Computed values

[r2SCAN + Kubo-Greenwood on PBEsol geometries] Rh in Fm-3m, randomly distributed substitutional Ir on Rh sites, concentration of 5.8 per 100 host sites, no thermal vibrations, isotropic average (remark: the extrapolation to zero broadening is over 20% unsure; may be somewhat high, as the method gives the perfect crystal a resistivity too; spin-orbit coupling, which is left out, would probably raise it): residual electrical resistivity = 1.2 micro-ohm cm, ratio of residual resistivity ρ0 to defect content = 0.21 μΩ cm per % of sites
[LDA + Kubo-Greenwood on PBEsol geometries] CoSi2 in Fm-3m, randomly placed Ag atoms on Co sites, 12.1 per 100 lattice sites, or 36% of the Co sites, atoms at rest, averaged over directions: residual electrical resistivity = 40.4 micro-ohm cm, ratio of residual resistivity ρ0 to defect content = 3.3 μΩ cm per % of sites
[LDA + Kubo-Greenwood on PBEsol geometries] RuAl in Pm-3m, randomly placed P atoms on Al sites, 2.8 per 100 lattice sites, or 6% of the Al sites, atoms at rest, averaged over directions: residual electrical resistivity = 4.9 micro-ohm cm, ratio of residual resistivity ρ0 to defect content = 1.7 μΩ cm per % of sites
[PBEsol + Kubo-Greenwood] TiSi₂ in Fddd, randomly distributed substitutional Nb on Ti sites, 19% of Ti sites, equivalent to 6.2 per 100 total lattice sites, no thermal vibrations, isotropic average (remark: the extrapolation to zero broadening is over 20% unsure): residual electrical resistivity = 10.8 micro-ohm cm, ratio of residual resistivity ρ0 to defect content = 1.7 μΩ cm per % of sites
[LDA + Kubo-Greenwood on PBEsol geometries] IrAl in Pm-3m, randomly distributed substitutional Si on Al sites, 6% of Al sites, equivalent to 2.8 per 100 total lattice sites, no thermal vibrations, isotropic average (remark: the extrapolation to zero broadening is over 20% unsure; unreliable and perhaps mostly an artifact, as the method gives even the perfect crystal a sizable resistivity): residual electrical resistivity = 4.8 micro-ohm cm, ratio of residual resistivity ρ0 to defect content = 1.7 μΩ cm per % of sites
[PBEsol + Kubo-Greenwood] CuAl₂ in I4/mcm, randomly distributed substitutional Ti on Al sites, 18% of Al sites, equivalent to 11.9 per 100 total lattice sites, no thermal vibrations, isotropic average: residual electrical resistivity = 102 micro-ohm cm, ratio of residual resistivity ρ0 to defect content = 8.6 μΩ cm per % of sites
[LDA + Kubo-Greenwood on PBEsol geometries] W in Im-3m, randomly placed Ga atoms on W sites, 3.0 per 100 lattice sites, atoms at rest, averaged over directions (remark: spin-orbit coupling, which is left out, would probably raise it): residual electrical resistivity = 23.6 micro-ohm cm, ratio of residual resistivity ρ0 to defect content = 7.9 μΩ cm per % of sites
[r2SCAN + Kubo-Greenwood on PBEsol geometries] Al in Fm-3m, randomly distributed substitutional I on Al sites, concentration of 5.8 per 100 host sites, no thermal vibrations, isotropic average (remark: the lattice partly rebuilt itself on relaxing; a cell changed shape, which a film might not allow): residual electrical resistivity = 30.8 micro-ohm cm, ratio of residual resistivity ρ0 to defect content = 5.3 μΩ cm per % of sites